* Na2Ni3O6 [C2/m], temperature: 300: r²SCAN+U (remark: without scattering by spins) lattice thermal conductivity in its best direction at 300 K by the Boltzmann equation in r2SCAN+U 15.90 W/(m K), mean lattice thermal conductivity with one isotope of each element at 300 K by the Boltzmann equation in r2SCAN+U 11.60 W/(m K), lattice thermal conductivity along a at 300 K by the Boltzmann equation in r2SCAN+U 15.90 W/(m K), lattice thermal conductivity along b at 300 K by the Boltzmann equation in r2SCAN+U 14.14 W/(m K), lattice thermal conductivity along c at 300 K by the Boltzmann equation in r2SCAN+U 5.21 W/(m K)